DFT results

Crystal, Space group, Theory, Remark, net spin moment [μB per atom], observed
LiTbSe2, R-3m, DFT (r2SCAN), 4f moments left out, 0.00, -
Mn5Ge3, P6_3/mcm, DFT (r2SCAN), -, 1.92, "saturation moment per atom = 1.56 μB (hexagonal Mn5Si3 (D8_8) type, earlier measurement)"
Zr3Zn3O, Fd-3m, DFT (r2SCAN), -, 0.05, -
ordered Ba0.5Ca0.5ZrO3, Imm2, r²SCAN+rVV10, -, 0.00, -
CaSmAlO4, I4mm, DFT (r2SCAN), 4f moments left out, 0.00, -
LaCoSi2, Cmcm, DFT (r2SCAN), -, 0.00, -
CaCu2O3, Cmmm, r²SCAN+U, -, 0.00, -
Sr2SnO4, Imma, DFT (r2SCAN), -, 0.00, -